First-principles data

Calculations on interstitial H in amorphous In-Zn oxide (In:Zn = 1:5) (mean over O sites bonded to 4 Zn) with r2SCAN meta-GGA (remark: a learned potential made the glass; not checked against measurements) yield an energy relative to the average O site (charge +1) of -0.03 eV. Calculations on vacant O site in low-density amorphous InGaZnO4 (mass density 5.24 g/cm³) (site-averaged, O coordination: 1 In + 1 Ga + 1 Zn) with r2SCAN meta-GGA (remark: a learned potential made the glass; not checked against measurements) yield an energy relative to the average O site (charge +2) of 0.05 eV. Calculations on an O vacancy in amorphous In-Ga-Zn oxide (In:Ga:Zn = 1:3:2) (mean over O sites bonded to 2 In + 2 Zn) with r2SCAN meta-GGA (remark: a learned potential made the glass; not checked against measurements) yield an energy relative to the average O site (charge +2) of -0.39 eV. With r2SCAN meta-GGA, we obtain for O vacancy in amorphous In–Ga–Zn–O with a cation ratio In:Ga:Zn of 4:2:3 (O–(1 Ga, 3 Zn) sites, mean value) (remark: a learned potential made the glass; not checked against measurements) an energy relative to the average O site (charge +2) of 0.40 eV. With r2SCAN meta-GGA, we obtain for interstitial H in non-crystalline In-Zn oxide of metal ratio In:Zn = 1:2 (O–(2 In, 2 Zn) sites, mean value) (remark: a learned potential made the glass; not checked against measurements) an energy relative to the average O site (charge +1) of 0.06 eV. Calculations on O vacancy in amorphous In–Ga–Zn–O with a cation ratio In:Ga:Zn of 2:1:1 (O–(2 In, 1 Zn) sites, mean value) with r2SCAN meta-GGA (remark: a learned potential made the glass; not checked against measurements) yield an energy relative to the average O site (charge +2) of -0.10 eV. Calculations on an O vacancy in amorphous In-Ga-Zn oxide (In:Ga:Zn = 2:1:3) (mean over O sites bonded to 1 Ga + 3 Zn) with r2SCAN meta-GGA (remark: a learned potential made the glass; not checked against measurements) yield an energy relative to the average O site (charge +2) of 0.13 eV. With r2SCAN meta-GGA, we obtain for V_O defect in amorphous Ga-Zn oxide, Ga/Zn = 1/2 (arithmetic mean over O sites with 4-fold coordination by Zn) (remark: a learned potential made the glass; not checked against measurements) an energy relative to the average O site (charge +2) of -0.29 eV. With r2SCAN meta-GGA, we obtain for O vacancy in amorphous In–Ga–Zn–O with a cation ratio In:Ga:Zn of 1:2:1 (O–(3 Ga, 1 Zn) sites, mean value) (remark: a learned potential made the glass; not checked against measurements) an energy relative to the average O site (charge +2) of -0.18 eV. With r2SCAN meta-GGA, we obtain for an O vacancy in amorphous In-Ga-Zn oxide (In:Ga:Zn = 1:4:1) (mean over O sites bonded to 1 In + 1 Ga + 2 Zn) (remark: a learned potential made the glass; not checked against measurements) an energy relative to the average O site (charge +2) of 0.00 eV. With r2SCAN meta-GGA, we obtain for interstitial H in a non-crystalline In-Ga-Zn mixed oxide (In:Ga:Zn = 1:3:6 by moles of metal) (arithmetic mean over O sites with 3-fold coordination by Zn) (remark: a learned potential made the glass; not checked against measurements) an energy relative to the average O site (charge +1) of -0.46 eV. Calculations on interstitial H in non-crystalline Ga-Zn oxide of metal ratio Ga:Zn = 1:5 (arithmetic mean over O sites with 5-fold coordination by Zn) with r2SCAN meta-GGA (remark: a learned potential made the glass; not checked against measurements) yield an energy relative to the average O site (charge +1) of -0.08 eV.